Computed values

Calculations on N on O's site (2.1 Å into the monoclinic HfO2(010) from the electrode's outer plane; nearest its centre are N at 0.0 Å, Ti at 1.9 Å and Hf at 1.9 Å) in a stack of monoclinic HfO2(010) between TiN(001) electrodes with PBEsol on r2SCAN geometries (remark: atoms' shifts narrowly missed their lab check; one small model of the interface; the stack has a lower, rebuilt form; includes a wider rearrangement of the stack; atoms move off their sites) yield an initial-state O 1s BE with the defect minus that without it, for one atom 3.3 Å from the defect center of -0.66 eV, an initial-state Ti 2p BE with the defect minus that without it, for one atom 3.4 Å from the defect center of -0.08 eV, an initial-state O 1s BE with the defect minus that without it, for one atom 3.4 Å from the defect center of 0.18 eV and an initial-state Ti 2p BE with the defect minus that without it, for one atom 3.6 Å from the defect center of -0.39 eV. Calculations on an O vacancy (charge +2; 4.6 Å into the amorphous SiO2 from the interface; nearest its centre are Si at 2.3 Å, O at 2.4 Å and O at 2.5 Å) in a stack of (100)-oriented orthorhombic Hf0.5Zr0.5O2 on amorphous SiO2 with PBEsol on HSE06 geometries (remark: atoms' shifts narrowly missed their lab check; one small model of the interface; the alloy is an ordered stand-in; atoms move off their sites) yield a defect-induced O 1s core-level binding energy shift (initial-state approximation, single atom at 3.7 Å from the defect centre, higher-valued of 2 groups there) of 0.27 eV, a defect-induced initial-state O 1s binding-energy shift for one atom 3.9 Å from the defect center (lower-valued of 2 site types at that distance) of 0.38 eV, a defect-induced O 1s core-level binding energy shift (initial-state approximation, single atom at 3.9 Å from the defect centre, higher-valued of 2 groups there) of 0.55 eV, an initial-state Si 2p BE with the defect minus that without it, for one atom 3.9 Å from the defect center of 0.59 eV and an initial-state Si 2p BE with the defect minus that without it, for one atom 4.0 Å from the defect center of 0.22 eV. With PBEsol on HSE06 geometries, we obtain for an O vacancy (charge +2; 1.7 Å into the amorphous SiO2 from the interface at the C face (000-1) of 4H-SiC; nearest its centre are O at 2.0 Å, Si at 2.0 Å and O at 2.4 Å) in a stack of 4H-SiC slab with SiO2-covered polar surfaces (remark: atoms' shifts narrowly missed their lab check; one small model of the interface) an initial-state O 1s BE with the defect minus that without it, for one atom 2.0 Å from the defect center of 1.54 eV, an initial-state Si 2p BE with the defect minus that without it, for one atom 2.0 Å from the defect center of 2.06 eV, an initial-state O 1s BE with the defect minus that without it, for one atom 2.4 Å from the defect center of 1.51 eV, an initial-state Si 2p BE with the defect minus that without it, for one atom 2.6 Å from the defect center of 0.71 eV, an initial-state C 1s BE with the defect minus that without it, for one atom 2.8 Å from the defect center of 2.02 eV and a mean initial-state O 1s core-electron binding energy shift (ΔCEBE) induced by the defect on 2 atoms lying 2.8 Å from its centre of 1.87 eV. With PBEsol on HSE06 geometries, we obtain for an O vacancy with added H (charge +1; 0.4 Å into the amorphous SiO2 from the interface; nearest its centre are H at 0.0 Å, Si at 1.5 Å and Zn at 1.9 Å) in a stack of a-SiO2-coated a-InGaZnO4 (remark: atoms' shifts narrowly missed their lab check; one small model of the interface) a defect-induced O 1s core-level binding energy shift (initial-state approximation, single atom at 2.8 Å from the defect centre, higher-valued of 2 groups there) of 0.67 eV, an initial-state In 3d BE with the defect minus that without it, for one atom 2.9 Å from the defect center of 0.61 eV, an initial-state O 1s BE with the defect minus that without it, for one atom 2.9 Å from the defect center of 0.67 eV, an initial-state Ga 2p BE with the defect minus that without it, for one atom 2.9 Å from the defect center of 0.45 eV, an initial-state Si 2p BE with the defect minus that without it, for one atom 3.1 Å from the defect center of 0.37 eV and an initial-state O 1s BE with the defect minus that without it, for one atom 3.2 Å from the defect center of 0.59 eV. Calculations on interstitial H (charge +1; 2.3 Å into the amorphous SiO2 from the interface; nearest its centre are H at 0.0 Å, O at 1.0 Å and Si at 2.3 Å) in a stack of amorphous HfO2 on amorphous SiO2 with PBEsol on HSE06 geometries (remark: atoms' shifts narrowly missed their lab check; one small model of the interface; includes a wider rearrangement of the stack; atoms move off their sites) yield an initial-state O 1s BE with the defect minus that without it, for one atom 3.1 Å from the defect center of 0.50 eV, an initial-state Si 2p BE with the defect minus that without it, for one atom 3.1 Å from the defect center of 0.38 eV, an initial-state O 1s BE with the defect minus that without it, for one atom 3.2 Å from the defect center of 0.60 eV, a defect-induced initial-state O 1s binding-energy shift for one atom 3.4 Å from the defect center (lower-valued of 2 site types at that distance) of 0.27 eV, a defect-induced O 1s core-level binding energy shift (initial-state approximation, single atom at 3.4 Å from the defect centre, higher-valued of 2 groups there) of 0.46 eV and an initial-state O 1s BE with the defect minus that without it, for one atom 3.5 Å from the defect center of 0.46 eV. Calculations on an O vacancy (charge +1; spin moment 1 μB; 3.2 Å into the amorphous Al2O3 from the interface at the N face (000-1) of Al0.25Ga0.75N; nearest its centre are Al at 1.9 Å, Al at 2.4 Å and O at 2.4 Å) in a stack of Al2O3/Al0.25Ga0.75N(0001) with PBEsol on HSE06 geometries (remark: atoms' shifts narrowly missed their lab check; one small model of the interface; the glass has partly ordered) yield a defect-induced ΔE_B(O 1s) (initial state, averaged over 2 atoms 2.7 Å from the defect center, higher of 2 distinct values there) of 0.80 eV, an initial-state Al 2p BE with the defect minus that without it, for one atom 2.8 Å from the defect center of 0.52 eV, a defect-induced initial-state O 1s binding-energy shift for one atom 2.9 Å from the defect center (lower-valued of 2 site types at that distance) of 0.54 eV, a defect-induced O 1s core-level binding energy shift (initial-state approximation, single atom at 2.9 Å from the defect centre, higher-valued of 2 groups there) of 0.60 eV, a defect-induced initial-state O 1s binding-energy shift for one atom 3.0 Å from the defect center (lower-valued of 2 site types at that distance) of 0.40 eV and a defect-induced O 1s core-level binding energy shift (initial-state approximation, single atom at 3.0 Å from the defect centre, higher-valued of 2 groups there) of 0.60 eV. Calculations on interstitial H (charge +1; 5.1 Å into the amorphous Al2O3 from the interface; nearest its centre are H at 0.0 Å, O at 1.0 Å and O at 1.5 Å) in a stack of a-Al2O3-coated a-SiO2 with PBEsol on HSE06 geometries (remark: atoms' shifts narrowly missed their lab check; one small model of the interface; includes a wider rearrangement of the stack) yield a defect-induced O 1s core-level binding energy shift (initial-state approximation, single atom at 3.1 Å from the defect centre, higher-valued of 2 groups there) of 0.42 eV, an initial-state O 1s BE with the defect minus that without it, for one atom 3.2 Å from the defect center of 0.28 eV, an initial-state Al 2p BE with the defect minus that without it, for one atom 3.3 Å from the defect center of 0.38 eV and an initial-state O 1s BE with the defect minus that without it, for one atom 3.3 Å from the defect center of 0.53 eV. Calculations on an O vacancy with added NH (charge 0; 1.2 Å into the amorphous InGaZnO4 from the interface; nearest its centre are H at 0.5 Å, N at 0.5 Å and Al at 2.0 Å) in a stack of a-Al2O3-coated a-InGaZnO4 with PBEsol on HSE06 geometries (remark: atoms' shifts narrowly missed their lab check; one small model of the interface) yield a defect-induced O 1s core-level binding energy shift (initial-state approximation, single atom at 2.9 Å from the defect centre, higher-valued of 2 groups there) of -0.05 eV, a mean initial-state O 1s core-electron binding energy shift (ΔCEBE) induced by the defect on 2 atoms lying 3.2 Å from its centre of -0.08 eV, an initial-state In 3d BE with the defect minus that without it, for one atom 3.2 Å from the defect center of -0.01 eV, an initial-state O 1s BE with the defect minus that without it, for one atom 3.3 Å from the defect center of 0.11 eV, an initial-state O 1s BE with the defect minus that without it, for one atom 3.4 Å from the defect center of -0.09 eV and an initial-state Zn 2p BE with the defect minus that without it, for one atom 3.5 Å from the defect center of 0.01 eV.